Crystal & System & Theory & Remark & Result \\
\hline
amorphous MgAl$_2$O$_4$ network & one He atom, at one cell's bottleneck, in a ring of 3 Al, 1 Mg and 4 O atoms, centred 1.68 Å from the nearest atom of the undisturbed glass, closest contact He to Al 1.93 Å & PBE0-D3(BJ) on r2SCAN+rVV10 geometries & not checked against measurements; a learned potential made the glass & permeation activation energy E$_P$ (maximum along the most favorable pathway through the glass, measured from the free gas) 1.49 eV; E$_{TS}$ − E$_{min}$ for diffusion (TS: highest point of the easiest path through the glass, min: lowest-energy site) 1.23 eV \\
amorphous Hf$_2$Si$_2$O$_5$N$_2$ network & one Ar atom, diffusion bottleneck in a single cell, its center 1.04 Å from the closest atom of the guest-free glass, closest contact d(Ar–O) = 2.51 Å & r2SCAN+rVV10 & not checked against measurements; a learned potential made the glass; bonds of the glass change; what the saddle joins is unconfirmed; the top is approximate, as no saddle converged & permeation activation energy E$_P$ (maximum along the most favorable pathway through the glass, measured from the free gas) 4.53 eV; E$_{TS}$ − E$_{min}$ for diffusion (TS: highest point of the easiest path through the glass, min: lowest-energy site) 4.88 eV; ΔE$_{ZPE}$ for the barrier to permeation 0.04 eV \\
amorphous SiO_x (x = 1.75) in a supercell of composition Si$_{40}$O$_{70}$ & one NH3 molecule, at one cell's bottleneck, in a ring of 8 Si and 7 O atoms, centred 2.39 Å from the nearest atom of the undisturbed glass, closest contact H to O 1.98 Å & rev-vdW-DF2 on r2SCAN+rVV10 geometries & not checked against measurements; the glass is a bond-switching model & permeation activation energy E$_P$ (maximum along the most favorable pathway through the glass, measured from the free gas) 0.37 eV; E$_{TS}$ − E$_{min}$ for diffusion (TS: highest point of the easiest path through the glass, min: lowest-energy site) 0.94 eV \\
amorphous TiO2 & one N2 molecule, at one cell's bottleneck, in a ring of 6 Ti and 6 O atoms, centred 1.52 Å from the nearest atom of the undisturbed glass, closest contact N to Ti 2.09 Å & r2SCAN+rVV10 & not checked against measurements; a learned potential made the glass; bonds of the glass change; one of the path's saddles is unconfirmed, so the barrier may be too low; a lower path may be missing & permeation activation energy E$_P$ (maximum along the most favorable pathway through the glass, measured from the free gas) 3.95 eV; E$_{TS}$ − E$_{min}$ for diffusion (TS: highest point of the easiest path through the glass, min: lowest-energy site) 2.73 eV; ΔE$_{ZPE}$ for the barrier to permeation 0.09 eV \\
amorphous Na$_2$Si$_2$O$_5$ network & one H2 molecule & PBE0-D3(BJ) on r2SCAN+rVV10 geometries & not checked against measurements; a learned potential made the glass; in some cells the top is approximate, as no saddle converged, or one of the path's saddles is unconfirmed, so the barrier may be too low, or a lower path may be missing & gas permeation barrier, taken as the maximum insertion energy along the easiest path through the glass with respect to the free gas (median of 5 supercells) 0.58 eV; migration barrier from the lowest-energy site to the highest saddle point on the most favorable path through the glass, median across 5 simulation cells 0.75 eV \\
amorphous TiSi$_2$O$_6$ network & one Ne atom, at one cell's bottleneck, in a ring of 3 Ti, 3 Si and 6 O atoms, centred 2.17 Å from the nearest atom of the undisturbed glass, closest contact Ne to O 2.45 Å & PBE0-D3(BJ) on r2SCAN+rVV10 geometries & not checked against measurements; a learned potential made the glass & permeation activation energy E$_P$ (maximum along the most favorable pathway through the glass, measured from the free gas) 0.59 eV; E$_{TS}$ − E$_{min}$ for diffusion (TS: highest point of the easiest path through the glass, min: lowest-energy site) 0.69 eV \\
amorphous Y$_2$O$_3$ network & one H2 molecule, at one cell's bottleneck, in a ring of 3 Y and 3 O atoms, centred 1.81 Å from the nearest atom of the undisturbed glass, closest contact H to Y 2.10 Å & PBE0-D3(BJ) on r2SCAN+rVV10 geometries & not checked against measurements; a learned potential made the glass; for the intact gas, which may also react with the glass & permeation activation energy E$_P$ (maximum along the most favorable pathway through the glass, measured from the free gas) 1.46 eV; E$_{TS}$ − E$_{min}$ for diffusion (TS: highest point of the easiest path through the glass, min: lowest-energy site) 1.47 eV \\
amorphous SiO2 of ordinary density, built by bond switching & one Xe atom, at one cell's bottleneck, in a ring of 7 Si and 7 O atoms, centred 2.21 Å from the nearest atom of the undisturbed glass, closest contact Xe to O 2.74 Å & rev-vdW-DF2 on r2SCAN+rVV10 geometries & not checked against measurements; the glass is a bond-switching model & permeation activation energy E$_P$ (maximum along the most favorable pathway through the glass, measured from the free gas) 2.24 eV; E$_{TS}$ − E$_{min}$ for diffusion (TS: highest point of the easiest path through the glass, min: lowest-energy site) 2.62 eV \\